* TiTaC(11-20) slab (P3m1, #156), 6.1 Å film: PBEsol density of states within about 0.2 eV of the Fermi level 0.805 states/eV per atom
* LaScSe2, (11-20) slab, about 12 Å thick (on the ordered crystal's own axes): r2SCAN density of states within about 0.2 eV of the Fermi level 0.501 states/eV per atom
* V3W3Mo2(100) slab (Immm, #71), 7.7 Å film: mBEEF density of states within about 0.2 eV of the Fermi level 0.968 states/eV per atom
* SrMg4(101) slab (I4/m, #87), 12.8 Å film: HISS density of states within about 0.2 eV of the Fermi level 0.432 states/eV per atom
* V5Al3 (I4/mmm), (100) surface, 5.5 Å film: r2SCAN density of states within about 0.2 eV of the Fermi level 0.879 states/eV per atom
* Hf2Ru6C (Fm-3m), (111) surface, 13.7 Å film: HSE06 density of states within about 0.2 eV of the Fermi level 0.646 states/eV per atom
* CoNi2Sn4 (C2/m, #12): mBEEF density of states within about 0.2 eV of the Fermi level 0.509 states/eV per atom
* TbTl3 (Pm-3m): PBEsol+SOC (remark: not the ground state) density of states within about 0.2 eV of the Fermi level 2.206 states/eV per atom, largest spin moment on one atom 5.591 μB, largest orbital moment on one atom, in size 1.795 μB
* HfTiV2N4(11-20) slab (R3m, #160), 6.0 Å film: r2SCAN+SOC density of states within about 0.2 eV of the Fermi level 0.549 states/eV per atom
* Ta4Cr, (100) slab, about 7 Å thick ({210} on the underlying cubic axes): WC density of states within about 0.2 eV of the Fermi level 1.166 states/eV per atom
* TiRu2Ni3Al4(110) slab (P4mm, #99), 4.2 Å film: r2SCAN density of states within about 0.2 eV of the Fermi level 0.600 states/eV per atom
* Ta3W4Mo(110) slab (P4/mmm, #123), 9.0 Å film: HSE06 (remark: doubtful) density of states within about 0.2 eV of the Fermi level 0.482 states/eV per atom
* Ni2CuAl5(11-20) slab (R3m, #160), 6.9 Å film: PBEsol density of states within about 0.2 eV of the Fermi level 0.548 states/eV per atom
* V2WB6 (P6/mmm, #191): PBEsol (remark: doubtful) density of states within about 0.2 eV of the Fermi level 0.418 states/eV per atom
* Sc2W2C3 (C2/m, #12): PBEsol density of states within about 0.2 eV of the Fermi level 0.332 states/eV per atom, shear modulus (Hill average) 127.4 GPa, Young's modulus (Hill average) 308.3 GPa, Poisson's ratio (Hill average) 0.210, longitudinal speed of sound in a polycrystal 6.112 km/s, transverse speed of sound in a polycrystal 3.704 km/s
* Mg2NiAg(110) slab (Fm-3m, #225), 8.9 Å film: r2SCAN density of states within about 0.2 eV of the Fermi level 0.439 states/eV per atom